First-principles data

compound	symmetry	case	functional	remark	result
cubic perovskite PbVO<sub>3</sub>	-	-	AM05+U	-	calculated bandgap 0.00 eV
GdAgOTe	P4/nmm	-	HSE06	-	magnetization M 1.75 Bohr magnetons per atom
Cr<sub>2</sub>GaN	R3m	-	MACE-MPA-0 (machine-learned potential)	-	Hill shear modulus 73.68 GPa; polycrystalline Young's modulus (Hill) 191.4 GPa; energy relative to the P63/mmc phase 2.19 meV/atom; Hill-averaged Poisson ratio 0.299; polycrystalline longitudinal sound velocity 6.002 km s⁻¹; aggregate shear-wave velocity V<sub>S</sub> 3.213 km s⁻¹
NbNi<sub>2</sub>Zn<sub>3</sub>	P4/mmm	-	HSE06	doubtful: it includes the strain energy of another functional's geometry	enthalpy of formation -0.17 eV atom⁻¹
MnAu<sub>8</sub>Cu<sub>2</sub>	C2/m	+1.5% biaxial strain in the (100) plane	PET-OMat-S (machine-learned potential)	-	E<sub>strained</sub> − E<sub>unstrained</sub> 1.717 meV/atom; average in-plane stress (tensile positive) 1.041 GPa
Ba<sub>2</sub>VO<sub>3</sub>H	Immm	-	BEEF-vdW	-	highest spin moment of any atom 1.663 μB
C<sub>3</sub>H<sub>8</sub>ClNO<sub>4</sub>	P2<sub>1</sub>/c	-	rVV10	-	conduction-band effective mass 1.39 m₀
Hf<sub>4</sub>Ni<sub>3</sub>Zn	P4/mmm	-	PBEsol	-	lowest optical phonon frequency at Γ (imaginary shown as negative) 40.16 cm⁻¹